First-principles data

An O atom (bonded to 3 Ga; 3.64 Å from the defect) at an O vacancy holding one H (charge -1; as H on metal; the missing O was bonded to 3 Ga; nearest metals Ga at 1.9 Å, Ga at 2.0 Å, Ga at 2.2 Å, Ga at 3.0 Å and Ga at 3.2 Å) in amorphous Ga$_{2}$O$_{3}$ was studied in r2SCAN (remark: not checked against measurements; a learned potential made the glass; metals trap two of the electrons; without the cell's charged background, about 0.2 eV higher per unit of positive charge; with the core hole its sign may differ), where its O 1s binding energy shift without final-state effects, relative to the O average in the defect-free film equals -0.93 eV and its initial-state O 1s core-level binding energy shift relative to the same atom in the defect-free structure equals -0.20 eV.
Within r2SCAN, an O atom (of a hydroxyl; neighbours In at 2.23 Å (which has 4 O), In at 2.28 Å (6 O), In at 2.40 Å (6 O); H at 0.978 Å; 0.98 Å from the defect) at an O vacancy holding two H (charge +2; as one H on metal and a hydroxyl; the missing O was bonded to 2 In and 1 Ga; nearest metals Ga at 1.8 Å, In at 2.1 Å, In at 2.5 Å, Ga at 2.9 Å and Zn at 3.1 Å) in amorphous In-Ga-Zn oxide (In:Ga:Zn = 2:3:1) (remark: not checked against measurements; a learned potential made the glass; without the cell's charged background, about 0.2 eV higher per unit of positive charge; with the core hole its sign may differ) is found to have an O 1s binding energy shift without final-state effects, relative to the O average in the defect-free film of 0.98 eV and an initial-state O 1s core-level binding energy shift relative to the same atom in the defect-free structure of 1.38 eV.
An O atom (bonded to 2 In and 1 Ga; 2.90 Å from the defect) at an O vacancy holding one H (charge +1; as H on metal; the missing O was bonded to 2 In and 1 Ga; nearest metals Ga at 1.7 Å, In at 2.1 Å, In at 2.3 Å, Ga at 3.4 Å and Ga at 3.5 Å) in amorphous InGaO_x (In/Ga = 1/2) was studied in r2SCAN (remark: not checked against measurements; a learned potential made the glass; without the cell's charged background, about 0.2 eV higher per unit of positive charge; with the core hole its sign may differ), where its O 1s binding energy shift without final-state effects, relative to the O average in the defect-free film equals -0.08 eV and its initial-state O 1s core-level binding energy shift relative to the same atom in the defect-free structure equals 0.19 eV.
An O atom (neighbours Ga at 1.87 Å (which has 5 O), Ga at 1.97 Å (4 O), In at 2.03 Å (6 O); 3.56 Å from the defect) at an O vacancy (charge 0; the missing O was bonded to 4 Ga; nearest metals Ga at 1.9 Å, Ga at 1.9 Å, Ga at 2.4 Å, Ga at 2.8 Å and Ga at 3.1 Å) in amorphous In-Ga oxide (In:Ga = 1:5) was studied in r2SCAN (remark: not checked against measurements; a learned potential made the glass; includes a lasting rearrangement of the glass; with the core hole its sign may differ), where its O 1s binding energy shift without final-state effects, relative to the O average in the defect-free film equals -0.67 eV and its initial-state O 1s core-level binding energy shift relative to the same atom in the defect-free structure equals -0.80 eV.
Within r2SCAN, an O atom (bonded to 2 Ga and 1 Zn; 3.45 Å from the defect) at an O vacancy (charge 0; the missing O was bonded to 2 Ga and 1 Zn; nearest metals Zn at 1.4 Å, Ga at 1.7 Å, Ga at 3.0 Å, Ga at 3.1 Å and Ga at 3.4 Å) in amorphous GaZnO_x (Ga/Zn = 1/1) (remark: not checked against measurements; a learned potential made the glass; with the core hole its sign may differ) is found to have an O 1s binding energy shift without final-state effects, relative to the O average in the defect-free film of -0.07 eV and an initial-state O 1s core-level binding energy shift relative to the same atom in the defect-free structure of -0.31 eV.
Within r2SCAN, an O atom (bonded to 4 Zn; 3.68 Å from the defect) at interstitial H (charge +1; as a hydroxyl; nearest metals Zn at 2.4 Å, In at 2.5 Å, Zn at 2.5 Å, In at 2.6 Å and Zn at 3.0 Å) in amorphous InZnO_x (In/Zn = 1/3) (remark: not checked against measurements; a learned potential made the glass; without the cell's charged background, about 0.2 eV higher per unit of positive charge; with the core hole its sign may differ) is found to have an O 1s binding energy shift without final-state effects, relative to the O average in the defect-free film of -0.33 eV and an initial-state O 1s core-level binding energy shift relative to the same atom in the defect-free structure of 0.03 eV.
An O atom (bonded to 2 In and 2 Zn; 3.91 Å from the defect) at interstitial H (charge -1; as H on metal; nearest metals Zn at 1.6 Å, Zn at 1.7 Å, Zn at 3.2 Å, Zn at 3.2 Å and Zn at 3.2 Å) in amorphous In-Zn oxide (In:Zn = 1:2) was studied in r2SCAN (remark: not checked against measurements; a learned potential made the glass; usually not the lowest form at this charge; without the cell's charged background, about 0.2 eV higher per unit of positive charge; with the core hole its sign may differ), where its O 1s binding energy shift without final-state effects, relative to the O average in the defect-free film equals -0.25 eV and its initial-state O 1s core-level binding energy shift relative to the same atom in the defect-free structure equals 0.05 eV.
An O atom (bonded to 3 In and 1 Zn; 3.62 Å from the defect) at interstitial H (charge -1; as a hydroxyl; nearest metals Ga at 2.3 Å, In at 2.5 Å, Ga at 2.5 Å, In at 2.6 Å and In at 2.9 Å) in amorphous indium gallium zinc oxide with an atomic ratio of In:Ga:Zn = 3:2:1 was studied in r2SCAN (remark: not checked against measurements; a learned potential made the glass; metals trap two of the electrons, and in HSE06 such forms are almost never as stable as charge +1; includes a lasting rearrangement of the glass; without the cell's charged background, about 0.2 eV higher per unit of positive charge; with the core hole its sign may differ), where its O 1s binding energy shift without final-state effects, relative to the O average in the defect-free film equals 0.44 eV and its initial-state O 1s core-level binding energy shift relative to the same atom in the defect-free structure equals -0.14 eV.